Computed values

Q: What does r²SCAN give for Ni3CuBe2 (space group P4/mmm)?
A: The N_3d(E_F) of Ni in states/(eV·Ni atom) is 0.39 and the N_3d(E_F) of Cu in states/(eV·Cu atom) is 0.15.

Task: estimate the r²SCAN result for the Sr-Ag-Al compound SrAg2Al (space group No. 194).
Answer: N_4d(E_F) of Sr in states/(eV·Sr atom) 0.46, N_4d(E_F) of Ag in states/(eV·Ag atom) 0.062 and N_3p(E_F) of Al in states/(eV·Al atom) 0.87

Task: estimate the r²SCAN result for the Ta-Al compound Ta4Al5 (space group No. 139).
Answer: N_5d(E_F) of Ta in states/(eV·Ta atom) 0.52 and N_3p(E_F) of Al in states/(eV·Al atom) 0.13

Q: What does r²SCAN give for the Sr-Mg compound Sr5Mg24 (space group No. 217)?
A: The N_4d(E_F) of Sr in states/(eV·Sr atom) is 1.33.

Q: What does r²SCAN give for PrFe4P12 (praseodymium iron phosphide) (space group No. 204)?
A: The N_5d(E_F) of Pr in states/(eV·Pr atom) is 0.062, the N_3d(E_F) of Fe in states/(eV·Fe atom) is 0.72 and the N_3p(E_F) of P in states/(eV·P atom) is 0.24.

Task: estimate the r²SCAN result for γ′-Co3Al.
Answer: N_3d(E_F) of Co in states/(eV·Co atom) 0.60 and N_3p(E_F) of Al in states/(eV·Al atom) 0.28

Task: estimate the r²SCAN result for HfZrTiNi2Pd2As4 (space group No. 6).
Answer: N_5d(E_F) of Hf in states/(eV·Hf atom) 0.17, N_4d(E_F) of Zr in states/(eV·Zr atom) 0.18, N_3d(E_F) of Ti in states/(eV·Ti atom) 0.31, N_3d(E_F) of Ni in states/(eV·Ni atom) 0.12, N_4d(E_F) of Pd in states/(eV·Pd atom) 0.067 and N_4s(E_F) of As in states/(eV·As atom) 0.003

Q: What does r²SCAN give for SrPd3Ge (strontium palladium germanide) (space group No. 74)?
A: The N_4d(E_F) of Sr in states/(eV·Sr atom) is 0.19, the N_4d(E_F) of Pd in states/(eV·Pd atom) is 0.23, the N_4s(E_F) of Ge in states/(eV·Ge atom) is 0.033 and the N_4p(E_F) of Ge in states/(eV·Ge atom) is 0.66.

Q: What does r²SCAN give for the Y-Rh-Ag compound Y8RhAg2 (space group No. 12)?
A: The N_4d(E_F) of Y in states/(eV·Y atom) is 0.72, the N_4d(E_F) of Rh in states/(eV·Rh atom) is 0.25 and the N_4d(E_F) of Ag in states/(eV·Ag atom) is 0.045.

Q: What does r²SCAN give for Sr2Rh3Ge (space group R-3m)?
A: The N_4d(E_F) of Sr in states/(eV·Sr atom) is 0.16, the N_4d(E_F) of Rh in states/(eV·Rh atom) is 0.59, the N_4s(E_F) of Ge in states/(eV·Ge atom) is 0.027 and the N_4p(E_F) of Ge in states/(eV·Ge atom) is 0.44.

Task: estimate the r²SCAN+rVV10 result for TlICl5 (space group No. 15).
Answer: N_6s(E_F) of Tl in states/(eV·Tl atom) 0.24, N_6p(E_F) of Tl in states/(eV·Tl atom) 0.026, N_5p(E_F) of I in states/(eV·I atom) 0.041 and N_3p(E_F) of Cl in states/(eV·Cl atom) 0.065

Task: estimate the r²SCAN result for MnP-type CoP.
Answer: N_3d(E_F) of Co in states/(eV·Co atom) 0.40 and N_3p(E_F) of P in states/(eV·P atom) 0.16

Task: estimate the r²SCAN result for Ca4ScMg5 (space group P4/mmm).
Answer: N_3d(E_F) of Ca in states/(eV·Ca atom) 0.78 and N_3d(E_F) of Sc in states/(eV·Sc atom) 1.36

Task: estimate the r²SCAN result for the Nb-Mo compound Nb3Mo4 (space group No. 139).
Answer: N_4d(E_F) of Nb in states/(eV·Nb atom) 0.36 and N_4d(E_F) of Mo in states/(eV·Mo atom) 0.49

Task: estimate the r²SCAN result for the Sc-Ni-In compound ScNi5In7 (space group No. 44).
Answer: N_3d(E_F) of Sc in states/(eV·Sc atom) 1.11, N_3d(E_F) of Ni in states/(eV·Ni atom) 0.79, N_5s(E_F) of In in states/(eV·In atom) 0.050 and N_5p(E_F) of In in states/(eV·In atom) 0.27

Q: What does r²SCAN give for the Ca-Mg-Pd-Sn compound CaMgPd4Sn2 (space group No. 166)?
A: The N_3d(E_F) of Ca in states/(eV·Ca atom) is 0.28, the N_4d(E_F) of Pd in states/(eV·Pd atom) is 0.22, the N_5s(E_F) of Sn in states/(eV·Sn atom) is 0.070 and the N_5p(E_F) of Sn in states/(eV·Sn atom) is 0.53.

Task: estimate the r²SCAN result for Ti5WGa4 (space group P4/mmm).
Answer: N_3d(E_F) of Ti in states/(eV·Ti atom) 0.55, N_5d(E_F) of W in states/(eV·W atom) 0.37, N_4s(E_F) of Ga in states/(eV·Ga atom) 0.015 and N_4p(E_F) of Ga in states/(eV·Ga atom) 0.14

Task: estimate the r²SCAN+rVV10 result for Ta3Te2Se4 (space group No. 156).
Answer: N_5d(E_F) of Ta in states/(eV·Ta atom) 0.87, N_5s(E_F) of Te in states/(eV·Te atom) 0.005, N_5p(E_F) of Te in states/(eV·Te atom) 0.26 and N_4p(E_F) of Se in states/(eV·Se atom) 0.11

Task: estimate the r²SCAN result for the Nb-Rh-Al compound Nb6RhAl (space group No. 200).
Answer: N_4d(E_F) of Nb in states/(eV·Nb atom) 1.03, N_4d(E_F) of Rh in states/(eV·Rh atom) 0.47 and N_3p(E_F) of Al in states/(eV·Al atom) 0.19

Q: What does r²SCAN give for the In-Ga-Sn compound In3Ga2Sn3 (space group No. 2)?
A: The N_5s(E_F) of In in states/(eV·In atom) is 0.12, the N_5p(E_F) of In in states/(eV·In atom) is 0.27, the N_4s(E_F) of Ga in states/(eV·Ga atom) is 0.081, the N_4p(E_F) of Ga in states/(eV·Ga atom) is 0.24, the N_5s(E_F) of Sn in states/(eV·Sn atom) is 0.067 and the N_5p(E_F) of Sn in states/(eV·Sn atom) is 0.41.

Q: What does r²SCAN give for ordered Zr0.5Ti2.5Mn2 (space group No. 123)?
A: The N_4d(E_F) of Zr in states/(eV·Zr atom) is 1.55, the N_3d(E_F) of Ti in states/(eV·Ti atom) is 0.66 and the N_3d(E_F) of Mn in states/(eV·Mn atom) is 0.87.

Task: estimate the r²SCAN result for AgPdSnS4 (silver palladium tin sulfide) (space group No. 74).
Answer: N_4d(E_F) of Ag in states/(eV·Ag atom) 0.057, N_4d(E_F) of Pd in states/(eV·Pd atom) 0.58, N_5s(E_F) of Sn in states/(eV·Sn atom) 0.003, N_5p(E_F) of Sn in states/(eV·Sn atom) 0.038 and N_3p(E_F) of S in states/(eV·S atom) 0.24

Task: estimate the r²SCAN result for Nb2OsB2 (niobium osmium boride) (space group No. 128).
Answer: N_4d(E_F) of Nb in states/(eV·Nb atom) 0.66, N_5d(E_F) of Os in states/(eV·Os atom) 0.65 and N_2p(E_F) of B in states/(eV·B atom) 0.096

Q: What does r²SCAN+rVV10 give for CuCrSnTe4 (space group Imma)?
A: The N_3d(E_F) of Cu in states/(eV·Cu atom) is 0.18, the N_3d(E_F) of Cr in states/(eV·Cr atom) is 0.076, the N_5s(E_F) of Sn in states/(eV·Sn atom) is 0.077, the N_5p(E_F) of Sn in states/(eV·Sn atom) is 0.045, the N_5s(E_F) of Te in states/(eV·Te atom) is 0.004 and the N_5p(E_F) of Te in states/(eV·Te atom) is 0.27.